First-principles data

* Si(111)(2×2) + 11.7 H/nm², adsorbed on the bare adatom–rest-atom surface, reaction H(g) → H(surface), periodic surface cell, 1.53 nm² in area: r²SCAN+rVV10 (remark: this method missed its lab check on metals; a rebuilt layer, which a real surface needn't reach) mean reaction energy (from zero up to this coverage) -3.06 eV
* zinc-blende Ge₀.₅Si₀.₅ in F4̄3m, N at an interstitial site, ordered cell, defect charge -1, scattering by free carriers not included: r²SCAN + T-matrix and Boltzmann transport (remark: this method missed its lab check on dopants that give free carriers; the real, disordered material conducts heat much less well) threshold defect concentration (lowering the lattice thermal conductivity at 300 K by 10%) 3.9e+18 cm⁻³, threshold defect concentration (lowering the lattice thermal conductivity at 300 K by 50%) 5.7e+19 cm⁻³
* first transition state in the aqueous cleavage of the Si-Cl bond of Si(SiH3)3-Cl (a cluster model of silicon after a halogen's etch) by NH3, 3 further explicit waters, etchant at 1 mol/L, associative path; at this point: Si-N forms: B3LYP-D4/C-PCM Si-Cl distance (bond to the leaving group) 2.168 Å, magnitude of the imaginary frequency 95 cm-1, Si-N distance (forming bond) 3.071 Å, angle between the forming bond and the bond to the leaving group 172 degrees
* hydroxylated α-cristobalite SiO₂(101) with 4.9 single silanols per nm², etch step (*NH)2(*O)SiF + HF(g) + H2O(g) → (*NH)(*O)SiF2···*NH2 + H2O(g) (HF adding across the Si-N back bond, with H2O as the proton's relay; NH in place of two of the site's O neighbours), periodic surface cell, 1.63 nm² in area: transition-state theory on rev-vdW-DF2//r²SCAN+rVV10 (remark: r2SCAN+rVV10 missed its lab check on barriers) log10 of the rate constant of crossing the barrier in s⁻¹ (from the adsorbed state, 25 °C) -1.8, log10 of the rate constant of crossing the barrier in s⁻¹ (from the adsorbed state, 250 °C) 3.9, log10 of the rate constant of crossing the barrier in s⁻¹ (from the adsorbed state, 600 °C) 7.0
* gaseous VS2, name: vanadium disulfide: CCSD(T)//ωB97X-D3(BJ) (remark: not checked against measurements; spin-contaminated) vertical ionization energy 8.89 eV, vertical electron affinity 2.17 eV, adiabatic electron affinity 2.44 eV
* bare Cu(110) following chlorine adsorption, 8.4 × 10¹⁴ cm⁻² Cl added, reaction 1/2 Cl2(g) → Cl(surface), periodic surface cell, 0.72 nm² in area: RPBE//r²SCAN+rVV10 (remark: r2SCAN+rVV10 missed its lab check) mean reaction energy (from zero up to this coverage) -1.48 eV, mean reaction energy (from 5.6 per nm² up to this coverage) -0.73 eV
* gas-phase dissociative ionization e⁻ + AlMe3(OMe2) → AlMe2(OMe2) + CH3⁺ + 2 e⁻: B2GP-PLYP-D3(BJ)//ωB97X-D3(BJ) (remark: not checked against measurements) thermochemical threshold energy at 0 K 13.40 eV
* loss of one Cl atom from adsorbed MoCl₅ to the Mo(110) surface, leaving MoCl₄* and Cl*, at an oxygen precoverage of 10.7 atoms per nm², slab area 1.12 × 10⁻¹⁴ cm² per cell: harmonic transition-state theory on rev-vdW-DF2 (remark: this method missed its lab check on clean surfaces' barriers; the layer has a lower arrangement that the search missed; the layer rearranges into a higher form than its reference, and a lower one may exist; further bonds break past the saddle) log10 of the reaction probability per collision from the gas (300 °C, if the layer doesn't block it) 0.0
* α-gallium mononitride, W at an interstitial site, charge +3, spin 1/2, about Cs symmetry, nucleus: Ga with 4 N at 1.90 to 1.97 Å, 2.95 Å from the atom with the most spin, mean of 2 alike: HSE06 quadrupole coupling eQVzz/h of ⁶⁹Ga -24.3 MHz, field-gradient asymmetry η 0.88, net spin on the atom (in its Voronoi cell) 0.011 electrons, net s spin on the atom (in its PAW sphere) 0.006 electrons, net p spin on the atom (in its PAW sphere) 0.004 electrons, net d spin on the atom (in its PAW sphere) 0.004 electrons
* the aqueous cleavage of the Hf-N bond of Hf(NH2)3-NHHf(NH2)3 (a cluster model of a nitrogen-rich nitride of Hf) by OH⁻, 3 further explicit waters, etchant at 1 mol/L, hydrolysis: ωB97M-V/SMD//B3LYP-D4 (remark: this method missed its lab check; includes the metal's uptake of water; the metal may hold too few waters; forms with a further bridge, which can be much lower, were left out) Gibbs energy of the reactant complex relative to the separated reactants (25 °C) -268.4 kJ/mol, Gibbs energy of the transition state relative to the separated reactants (Hf-N breaks, 25 °C) -214.1 kJ/mol, Gibbs energy of the product complex relative to the separated reactants (25 °C) -292.0 kJ/mol
* an isolated pair of neutral Rb and Sb atoms, lowest electronic state found, relative to the separate atoms: scalar-relativistic r²SCAN (remark: not checked against measurements) interaction energy (2.2 Å apart) 3.003 eV, interaction energy (2.4 Å apart) 1.405 eV, interaction energy (2.6 Å apart) 0.155 eV, interaction energy (2.8 Å apart) -0.512 eV, interaction energy (3 Å apart) -0.898 eV
* otherwise H-passivated Ge(110) surface, reaction SbH3(g) → SbH2* + H* (dissociative adsorption) at two bonded surface atoms (bare Ge and bare Ge), slab model with a 1.36 nm² lateral cell: r²SCAN+rVV10 length of the new Sb-Ge bond in the product 2.66 Å, length of the new H-Ge bond in the product 1.54 Å
* Ruddlesden-Popper-type Sr₃Ti₂O₇, (001) film at -2% biaxial strain, space group Ccce, the ideal Ruddlesden-Popper cell's axes a ≤ b: r²SCAN+rVV10 (remark: not checked against measurements) lattice constant a 3.813 Å, lattice constant b 3.813 Å, lattice constant c 20.607 Å, volume per formula unit 149.78 Å³, mean bond angle at the anions that join octahedra 174.3 degrees
* metathesis reaction ZrCl₄ + AlH₃ → ZrHCl₃ + AlH₂Cl in the gas phase: r²SCAN-D4//ωB97X-D3(BJ) (remark: not checked against measurements) reaction enthalpy at 298 K 39.7 kJ/mol
* amorphous In₂O₃ (a-In₂O₃), In atom (neighbours O at 2.09, 2.10, 2.16 and 2.18 Å; nearest metal In at 3.31 Å; 1.98 Å from the defect) with the most spin in its sphere at an O vacancy (charge +1; the missing O was bonded to 4 In; nearest metals In at 2.0 Å, In at 2.2 Å, In at 2.3 Å, In at 2.7 Å and In at 3.4 Å): HSE06 on r²SCAN geometries (remark: not checked against measurements; a learned potential made the glass; it may ionize in a larger cell; this method's Ga and In couplings were 30 to 70% too small in two measured radicals; the isotropic part lacks core polarization; this form is never the stable one in HSE06) isotropic ¹¹⁵In hyperfine coupling 1871 MHz, principal ¹¹⁵In hyperfine value (smallest in size) 1816 MHz, principal ¹¹⁵In hyperfine value (middle in size) 1821 MHz, principal ¹¹⁵In hyperfine value (largest in size) 1978 MHz
* the fcc Rh(111) / 3.6 C atoms per nm² / fcc Rh(111) junction, listed from the bottom up, close-packed rows parallel, the two leads aligned: RPBE (remark: the same calculation in r2SCAN missed its lab check; an idealized interface) work of separation (at the weakest cut) 3.31 J/m²
* a-Ta₂O₅ (4.7 OH/nm²), methoxo(methyl)bis(methylcyclopentadienyl)hafnium adsorbed, 1.27 nm² supercell, gas pressure 10 Pa: transition-state theory on HSE06-D3(BJ)//r²SCAN+rVV10 (remark: not checked against measurements; one patch of a glass that a learned potential made; the adsorbed molecule has a nearly broken bond; the slab has a lower form) log10 of the equilibrium fractional coverage by the intact molecule, ignoring reactions (250 °C) 0.0
* gas-phase reaction NbI5 + NH3 → NbI4(NH2) + HI: transition-state theory on ωB97M-V (remark: not checked against measurements; the barrier from the reactants' complex may be much higher) log10 of the rate per molecule in s⁻¹ under 100 Pa of the co-reactant (200 °C) -2.1, log10 of the rate per molecule in s⁻¹ under 100 Pa of the co-reactant (300 °C) -1.3, log10 of the rate per molecule in s⁻¹ under 100 Pa of the co-reactant (400 °C) -0.8
* Ag_4 cluster on the clean distorted cubic TaN(100) surface, most stable horizontal arrangement: PBEsol (remark: a soft, vacancy-free slab, unlike the real crystal) shortest Ag-Ag distance within the cluster 2.70 Å, shortest distance to a surface N atom 2.47 Å, net Bader charge on the cluster -0.54 e, net Hirshfeld spin moment on the cluster 0.0 μB, adhesion energy against the free cluster frozen in this shape (positive if bound) 4.22 eV
* bare Ru(0001), Cl atom (bonded to Si, and to Ru of the surface; one of 2 alike) of intact adsorbed Si2Cl6, coverage 0.99 per nm²: RPBE ΔSCF on r²SCAN+rVV10 geometries (remark: its lab check passed, but had no case like this; at best metastable, as a reacted form is lower) core-level Cl 2p3/2 binding energy (from the Fermi level, calibrated to one measured line) 200.26 eV
* gas-phase reaction AsH2(OEt) → AsH3 + MeCHO: PBE0-D3(BJ) (remark: not checked against measurements) activation enthalpy at 298 K (one step) 270.8 kJ/mol, activation entropy at 298 K and 1 bar (one step) 3 J/(mol K)
* a-HfO₂ (6.7 OH/nm²), reaction O-H* + Hf(MeCp)2Me(OMe) → O-Hf(MeCp)2Me* + MeOH (Hf(MeCp)2Me(OMe) = methoxo(methyl)bis(methylcyclopentadienyl)hafnium) at a full inhibitor layer of aniline (bound by aniline + OH* → C6H6N* + H2O; 4.2 per nm²), less one molecule per cell,, 1.19 nm² supercell, gas pressure 10 Pa: transition-state theory on optB88-vdW//r²SCAN+rVV10 (remark: not checked against measurements; a surface atom is drawn up, over an unknown barrier; one patch of a glass that a learned potential made; with estimated vibrations) Arrhenius activation energy of desorption of the gaseous product (250 °C) 0.35 eV, log10 of the rate constant of desorption of the gaseous product in s⁻¹ (250 °C) 12.3
* Σ21 (541)[-111] symmetric tilt grain boundary in bcc Fe: r²SCAN (remark: not checked against measurements) work of cleaving the perfect crystal on the boundary's planes 5.21 J/m²
* fragmentation of an isolated Mo(CF₃)F₅ molecule into MoF₅⁻ and CF₃ upon electron attachment: ωB97M-V//ωB97X-D3(BJ) (remark: not checked against measurements) thermochemical threshold energy at 0 K -2.52 eV
* pair of neutral Na and La atoms in vacuum, stationary Na atom bombarded by La at the stated lab energy, classical treatment, repulsive wall only, lowest state found: scalar-relativistic r²SCAN (remark: not checked against measurements) nuclear stopping cross section (at 704 eV) 671 eV Å², nuclear stopping cross section (at 2113 eV) 1140 eV Å², nuclear stopping cross section (at 7042 eV) 1920 eV Å², nuclear stopping cross section (at 21126 eV) 2710 eV Å²
* zincite (zinc monoxide), As at an interstitial site, growth conditions chosen to minimise the dopant's formation energy, As chemical potential 0 eV referenced to the element: r²SCAN with HSE06 band edges (remark: a lower state may be missing; not checked against measurements) formation energy with Fermi level at valence band top (charge +2) 0.84 eV, formation energy with Fermi level at valence band top (charge +1) 2.61 eV, formation energy with Fermi level at valence band top (charge 0) 4.61 eV, formation energy with Fermi level at valence band top (charge -1) 7.55 eV
* aminobenzene on an otherwise adsorbate-free W(110) facet, molecular adsorption, coverage 0.88 nm⁻²: r²SCAN+rVV10 (remark: this method missed its lab check) adsorption energy (negative if bound) -3.68 eV
* perovskite BaTiO3, (001) film at 0% biaxial strain, space group R3m, pseudocubic axes a ≤ b, single domain at 0 K and fixed strain: LDA (remark: the same calculation in r2SCAN+rVV10 missed its lab check; seems to include a switch that may be irreversible; the cell is polar, so this may be a frozen ferroelectric's response; r2SCAN+rVV10 missed a lab check of how strain shifts anatase's soft mode) polarization induced by 1 MV/cm (normal to the film, in the softer sense) 40.14 μC/cm², energy density stored at 1 MV/cm (normal to the film, in the softer sense) 2.61 J/cm³
* bilayer of MoSSe (S-Mo-Se from the bottom) in AbA AbA stacking, sites labeled bottom to top, uppercase for anions and lowercase for cations: HSE06-D3(BJ) on r²SCAN+rVV10 geometries (remark: not checked against measurements) electrostatic potential step (vacuum above minus below) 1527.5 mV
* elementary step SiH₃CH₃* → CH₃* + SiH₃* on CoSi(100) with mixed Co/Si termination: rev-vdW-DF2 (remark: it probably has a faster way to split) C-Si distance in the transition state (breaking bond) 2.98 Å, magnitude of the transition state's imaginary frequency (rigid slab) 539 cm-1, net Bader charge on the adsorbate in the transition state -0.51 e, zero-point correction to the forward barrier -0.04 eV
* wurtzite-type ZnO with magnesium substituted on 33.3% of the cation sites, (0001) film, -1% epitaxial strain, one Zn₃₂Mg₁₆O₄₈ SQS supercell: r²SCAN+rVV10 mean Bader charge of Zn 1.28 e, mean Bader charge of Mg 1.73 e, mean Bader charge of O -1.43 e
* amorphous InGaZnO4 with 6.9 OH per nm², etch step *In + *OH + HF(g) → *In-F + H2O(g) (HF turning OH into H2O, with its F going to In), 1.16 nm² cell: rev-vdW-DF2//r²SCAN+rVV10 (remark: not checked against measurements; one patch of a glass that a learned potential made; the surface is metastable, as it has a lower form) adsorption energy before reaction (negative if bound) -0.93 eV, reaction energy (from the separated reactants to the separated products) -0.46 eV, reaction energy (from the separated reactants to the adsorbed products, before desorption) -1.07 eV, desorption energy of the gaseous product 0.61 eV